Calculated properties

## Al at the Σ7 (321)/[-111] symmetric tilt GB in bcc Mo, one solute atom per 0.93 nm²
r2SCAN results
remark: only its sign was checked against measurements
Rice-Wang change in the work of separation per solute atom (negative if embrittling) (solute at its most stable site on either fracture surface): -0.55 eV
change in the work of separation per area (solute at its most stable site on either fracture surface): -0.09 J/m²